With MACE-MPA-0+D3(BJ) (machine-learned potential), we obtain for trigonal ordered GaP0.25As0.5Sb0.25 [#156] an incompressibility of 70 GPa. Calculations on rhombohedral Ga7N2P5 [#160] with GFN1-xTB (tight binding) yield an incompressibility of 72 GPa. With MACE-MPA-0 (machine-learned potential), we obtain for monoclinic LiAu7O4 [#12] an incompressibility of 70 GPa. Calculations on tetragonal ScGaAl2Sb4 [#123] with SevenNet-0 (machine-learned potential) yield an incompressibility of 55 GPa. Calculations on cubic KRbInLiCl6 [#216] with PET-OMat-S (machine-learned potential) yield an incompressibility of 22 GPa. With MEAM (force field), we obtain for monoclinic MnCoNi2 [#12] an incompressibility of 187 GPa. When GaAs (F-43m) is measured, the bulk modulus is 74.7 GPa. With PET-OMat-S (machine-learned potential), we obtain for GaAs an incompressibility of 59 GPa. With PET-MAD-S 1.6 (machine-learned potential), we obtain for rhombohedral WNbC [#160] an incompressibility of 258 GPa. Calculations on orthorhombic Ni3Ag3Sn2 [#25] with SevenNet-0 (machine-learned potential) yield an incompressibility of 98 GPa. Calculations on orthorhombic ordered Sn0.5Si0.5O2 [#65] with GGA-PBE yield an incompressibility of 205 GPa. Calculations on trigonal InGaAlAs3 [#156] with GGA-PBE yield an incompressibility of 55 GPa. With PET-OMAD-S (machine-learned potential), we obtain for trigonal ordered In0.5Ga0.5Sb [#156] an incompressibility of 44 GPa.